DFT results

Crystal & Symmetry & System & observed & Functional & Remark & Result \\
\hline
Nb₄CN₂ & I-4m2 & - & - & r2SCAN & - & ab-plane electron-phonon resistivity at room temperature 44.13 μΩ cm; e-ph resistivity at room temperature (I ∥ c) 56.41 μΩ cm; electron-phonon coupling parameter 0.836; conduction-electron mean free path at room temperature 2.639 nm \\
AlBAsSb & R3m & at 8 GPa & - & WC & - & N(E) within ~0.2 eV of EF 0.304 states/eV per atom; Fermi-surface average of vF 9.645 10⁵ m/s \\
MgAgPdPt & Pmmm & - & - & vdW-DF2 & - & E_form -0.50 eV per atom \\
CuCsC₂ & P4₂/mmc & under uniaxial strain of -0.75% in the [110] direction & - & PBEsol & - & mean atomic volume 27.2 Å³/atom \\
SnBi₂CaO₆ & R3 & at 6 GPa & - & PBEsol & - & lowest q = 0 optical phonon frequency ν_opt (minus sign if imaginary) 89.98 cm-1; direction-averaged optical dielectric constant 5.803; mean long-wavelength refractive index 2.409; double refraction (ne − no) -0.088 \\
SiSn & Imm2 & at 1 GPa & - & r2SCAN & - & mean atomic volume 28.1 Å³/atom \\
Cu₄ScMg & F-43m & keeping the MgYCu₄ lattice & - & MS-B86bl & - & N(E) within ~0.2 eV of EF 0.518 states/eV per atom \\
Al₂TeSe₄ & I4/m & under uniaxial strain of -2% in the [110] direction & - & r2SCAN & without LO-TO splitting & highest-frequency Γ mode without LO–TO splitting 417 cm-1 \\
Mg₄CsPAs₂ & P4/mmm & at 1.5 GPa & - & vdW-DF-cx & - & calculated smallest valence-to-conduction band gap at the same k-point 1.277 eV \\
RhAsS & Pmn2₁ & - & - & PBEsol & - & mean atomic volume 16.4 Å³/atom \\
rhombohedral MoB₂ & - & - & MoB2 (hexagonal, P6/mmm): band gap = 0 eV (metallic, no gap) & r2SCAN & - & calculated band gap Eg 0.00 eV \\
In₂CaGe₂ & C2/m & - & - & rev-vdW-DF2 & - & N(E) within ~0.4 eV of EF 0.174 states/eV per atom \\
AgCs₃Te & P6₃/m & under uniaxial strain of -1% in the [0001] direction & - & r2SCAN & - & calculated band gap Eg 0.00 eV \\
Ti₃HfN₂ & Imma & - & - & HSE06 & - & lowest q = 0 optical phonon frequency ν_opt (minus sign if imaginary) 53.37 cm-1 \\
MgCaPCl & R-3m & - & - & r2SCAN+D3(BJ) & - & E_form -1.77 eV per atom \\
CsLiHfF6 & P312 & - & - & PBEsol & - & elastic stiffness constant C13 14.48 GPa; elastic stiffness constant C33 35.11 GPa; elastic stiffness constant C44 10.49 GPa; Poisson's ratio (Hill) 0.310; longitudinal sound speed in the polycrystalline material 2.933 km/s; vt (polycrystal) 1.539 km/s \\
GaIrTiBa & F-43m & - & - & TM & - & mean atomic volume 19.0 Å³/atom \\
orthorhombic SiS₂ & Ibam & under uniaxial strain of +1.5% in the [100] direction & - & PBEsol+D3(BJ) & doubtful: it relaxed to a cell whose proportions differ from the given one's by over 8% & energy relative to the unstrained structure 0.083 meV atom⁻¹; axial stress under uniaxial loading (tensile positive) 0.127 GPa \\
MgSi2 & R-3m & - & - & MS1 & - & mean atomic volume 19.2 Å³/atom \\
Ru2CuAl6 & P-3m1 & - & - & PET-OMAD-S (machine-learned potential) & - & E_form -0.22 eV per atom \\
SnSO & P2₁2₁2 & keeping the PbSO lattice & - & HSE06 & doubtful & calculated smallest valence-to-conduction band gap at the same k-point 1.065 eV \\
Zn₅S₄Se & Imm2 & - & - & r2SCAN & - & E_form -0.96 eV per atom \\
InPt₂Cd & Pmm2 & - & - & r2SCAN & - & N(E) within ~0.2 eV of EF 0.257 states/eV per atom; Fermi-surface average of vF 11.61 10⁵ m/s \\
Sn2Ge2S2TeSe & Pm & - & - & r2SCAN+rVV10 & - & lowest q = 0 optical phonon frequency ν_opt (minus sign if imaginary) 30.15 cm-1 \\